Computed values

According to DFT (PBE), Nb$_{2}$CO (P3m1, no. 156) has an average volume per atom of 13.8 Å^3/atom.
According to DFT (PBE), Ag (C2/m) (-2.4% biaxial strain in the (001) plane) has a DOS near E$_{F}$ (about ±0.2 eV) of 0.272 states/eV per atom, a mean magnitude of the group velocity on the Fermi surface of 14.01 10⁵ m/s, an E(ε) − E(0) of 7.062 meV atom⁻¹ and a mean in-plane stress σ$_{∥}$ (positive = tensile) of -2.498 GPa.
At the DFT (PBE) level, ordered Hf$_{0.5}$Ti$_{0.5}$O$_{2}$ (P2/c, no. 13) (-1% uniaxial strain along [001]) (remark: doubtful) shows a directionally averaged hole effective mass (harmonic mean) of 2.005 m_0.
At the TPSS level, In3PAs2 (Imm2) shows an average volume per atom of 28.3 Å^3/atom.
According to DFT (PBEsol), HfTi$_{2}$VO$_{8}$ (Pmmm, no. 47) (-3% uniaxial strain along [001]) has a DOS near E$_{F}$ (about ±0.4 eV) of 0.226 states/eV per atom, a spin polarisation in the vicinity of the Fermi level of 92.34 %, a maximum spin magnetic moment on a single atom of 0.993 Bohr magnetons, an E(ε) − E(0) of 13.35 meV atom⁻¹ and a longitudinal stress in uniaxial tension (+) or compression (−) of -13.35 GPa.
According to DFT (PBE), ordered Ta$_{0.5}$Nb$_{0.5}$C (P$\bar{3}$m1, no. 164) (on the lattice of TaMoC2) has a DOS near E$_{F}$ (about ±0.2 eV) of 0.683 states/eV per atom and a mean magnitude of the group velocity on the Fermi surface of 3.594 10⁵ m/s.
At the SevenNet-l3i5+D3(BJ) (machine-learned potential) level, BaGaBO$_{3}$H$_{2}$ (P6$_{3}$/m, no. 176) shows a bulk modulus K of 73 GPa.
At the PET-OMAD-S (machine-learned potential) level, BaHfPt2 (Amm2) shows a ΔH$_{f}$ of -0.58 eV per atom.
According to CHGNet 0.3.0 (machine-learned potential), Ni4SiGe3 (Pm) (+2.4% biaxial strain in the (010) plane, other dimensions held) has an E(ε) − E(0) of 10.93 meV atom⁻¹ and a mean in-plane stress σ$_{∥}$ (positive = tensile) of 5.026 GPa.
According to DFT (PBEsol), ScPb2NbO6 (Pmm2) (-2% biaxial strain in the (010) plane) has a directionally averaged hole effective mass (harmonic mean) of 0.482 m_0, an E(ε) − E(0) of 8.780 meV atom⁻¹ and a mean in-plane stress σ$_{∥}$ (positive = tensile) of -5.109 GPa.
At the DFT (PBEsol) level, ordered HfGe$_{0.5}$Si$_{0.5}$O$_{4}$ (I$\bar{4}$, no. 82) (-1.5% uniaxial strain along [100]) shows a directionally averaged hole effective mass (harmonic mean) of 1.349 m_0, an E(ε) − E(0) of 2.261 meV atom⁻¹ and a longitudinal stress in uniaxial tension (+) or compression (−) of -4.674 GPa.
At the r2SCAN meta-GGA level, ordered Cd$_{0.5}$Zn$_{0.5}$Te (R3m, no. 160) (-4.5% biaxial strain in the (0001) plane) shows a calculated E$_{g}$ (direct) of 1.206 eV.
At the SevenNet-0 (machine-learned potential) level, Ga3PAs2 (P3m1) (-1.5% biaxial strain in the (0001) plane) shows a softest optical mode frequency at q = 0 (negative if unstable) of 57.74 1/cm.
At the PET-OMAD-S (machine-learned potential) level, ordered ScIn$_{0.5}$Ga$_{0.5}$O$_{3}$ (R3, no. 146) (+3% uniaxial strain along [1-100]) shows an E(ε) − E(0) of 5.993 meV atom⁻¹ and a longitudinal stress in uniaxial tension (+) or compression (−) of 5.683 GPa.
At the PET-OMAD-S (machine-learned potential) level, ordered InCaAs$_{0.5}$Sb$_{0.5}$ (P4mm, no. 99) shows a ΔH$_{f}$ of -0.54 eV per atom.
According to DFT-LDA, MgCdZnS3 (P3m1) (remark: doubtful: it includes the strain energy of another functional's geometry) has a ΔH$_{f}$ of -0.98 eV per atom.